First-principles data

- Y₂Ni₂CGe₂ in C2/m, pressurized to 16 GPa: r²SCAN near-Fermi-level density of states (DOS, window half-width ≈ 0.2 eV) 0.629 states/eV per atom
- Hf2NbSi2Ge in Cmmm: HSE (remark: doubtful) near-Fermi-level density of states (DOS, window half-width ≈ 0.2 eV) 0.418 states/eV per atom
- LuCu₂As₂ in P-3m1: HSE near-Fermi-level density of states (DOS, window half-width ≈ 0.2 eV) 0.324 states/eV per atom
- NbPtNi₂Al₄ in R3m: HSE near-Fermi-level density of states (DOS, window half-width ≈ 0.2 eV) 0.294 states/eV per atom
- titanium monosilicide (TiSi) in P2₁3, keeping the MnSi lattice: r²SCAN+rVV10 near-Fermi-level density of states (DOS, window half-width ≈ 0.2 eV) 0.676 states/eV per atom
- InMoN₂ in R-3m: GGA-PBEsol near-Fermi-level density of states (DOS, window half-width ≈ 0.2 eV) 0.587 states/eV per atom, average vF 3.769 10⁵ m/s
- Ni₈Si in I4/mmm: MN15-L near-Fermi-level density of states (DOS, window half-width ≈ 0.2 eV) 1.037 states/eV per atom, electron spin polarization in an energy window around EF -65.54 %, largest on-site spin moment 0.636 μB
- ScMnGe in P4/nmm: optPBE-vdW near-Fermi-level density of states (DOS, window half-width ≈ 0.2 eV) 0.678 states/eV per atom, electron spin polarization in an energy window around EF -12.85 %, largest on-site spin moment 2.203 μB, total energy with respect to the P-62m structure 3.15 meV per atom
- β-plutonium sesquioxide, uniaxially strained by +2.4% along [11-20]: r²SCAN+SOC (remark: doubtful) near-Fermi-level density of states (DOS, window half-width ≈ 0.2 eV) 0.873 states/eV per atom
- NiAs-type IrSn in P6₃/mmc, biaxially strained by +1.5% in the (11-20) plane: GGA-PBEsol near-Fermi-level density of states (DOS, window half-width ≈ 0.2 eV) 0.386 states/eV per atom, average vF 7.909 10⁵ m/s, strain energy 5.737 meV per atom, half-trace of the in-plane stress tensor (compression negative) 3.154 GPa
- SrMg₆As₂ in P4/mmm, pressurized to 3 GPa: GGA-PBEsol (remark: doubtful) near-Fermi-level density of states (DOS, window half-width ≈ 0.2 eV) 0.378 states/eV per atom
- ZrTi₅Ga₂O₂ in Amm2, keeping the Hf₅ZrGa₂O₂ lattice: HSE near-Fermi-level density of states (DOS, window half-width ≈ 0.2 eV) 0.445 states/eV per atom